TlCsBr3 in Fm-3m, No. 225
functional: GLLB-SC
hole mass (harmonic mean over directions): 0.574 m_e

GaSc5N6 in C2/m, No. 12
functional: vdW-DF
hole mass (harmonic mean over directions): 0.373 m_e

SnSi3O8 in C2, No. 5
functional: PBE
hole mass (harmonic mean over directions): 3.178 m_e

GaS, two-dimensional structure
functional: revTPSS
remark: doubtful
hole mass (harmonic mean over directions): 3.175 m_e

Zn5CdO6 in Cm, No. 8, +2.4% (100) biaxial strain, out-of-plane dimension fixed
functional: PBE
hole mass (harmonic mean over directions): 0.277 m_e
mean in-plane stress, positive in tension: 5.798 GPa

Zn7MgO8 in R3m, No. 160, under biaxial strain of -0.5% in the (10-10) plane
functional: PBE
hole mass (harmonic mean over directions): 0.527 m_e
energy relative to the unstrained cell: 0.417 meV/atom
mean in-plane stress, positive in tension: -0.919 GPa

Zn2SeTe in P3m1, No. 156
functional: PBE+D3+U
hole mass (harmonic mean over directions): 0.259 m_e

Hf2SrBaO6 in P4/mmm, No. 123, under biaxial strain of -1% in the (001) plane
functional: PBEsol
remark: doubtful
hole mass (harmonic mean over directions): 1.234 m_e

Al6PAs5 in P3m1, No. 156
functional: r2SCAN
hole mass (harmonic mean over directions): 0.294 m_e

ZnSiN2 in R3m, No. 160
functional: PBEsol
hole mass (harmonic mean over directions): 0.549 m_e

InAl5P6 in P3m1
functional: RPBE
hole mass (harmonic mean over directions): 0.395 m_e

LaAgW2O8 in C2/m
functional: PBEsol
remark: doubtful
hole mass (harmonic mean over directions): 3.082 m_e